DFT results

Be2SiO4 (space group I-42d, #122) (temperature: 300) was studied in Boltzmann equation in the hybrid HSE06, where its mean lattice thermal conductivity at 300 K by the Boltzmann equation in HSE06 equals 84.31 W/(m K), its lattice thermal conductivity in its worst direction at 300 K by the Boltzmann equation in HSE06 equals 83.23 W/(m K), its ratio of the best direction's lattice thermal conductivity to the worst's at 300 K by the Boltzmann equation in HSE06 equals 1.02, its mean width of the phonons, as a share of their frequency, at 300 K by the Boltzmann equation in HSE06 equals 0.32 % and its share of the lattice thermal conductivity that is tunnelling between modes at 300 K by the Boltzmann equation in HSE06 equals 0.72 %.